First-principles data

Within r2SCAN on HSE06 geometries, a Ni_{Si} center in sinoite (disilicon dinitride oxide) (charge 0, spin 2, about C1 symmetry, nucleus: Ni with 1 O at 1.77 Å and 3 N at 1.84 to 1.90 Å, part of the defect and with the most spin) (remark: not checked against measurements) is found to have a ⁶¹Ni quadrupole coupling constant of -21.3 MHz.
Within PBEsol on HSE06 geometries, a Ni_{Si} center in zinc-blende silicon carbide (3C polytype, charge +1, spin 1/2, about C3v symmetry, nucleus: Ni with 4 C at 1.92 to 1.93 Å, part of the defect and with the most spin) (remark: not checked against measurements) is found to have a ⁶¹Ni quadrupole coupling constant of -36.2 MHz.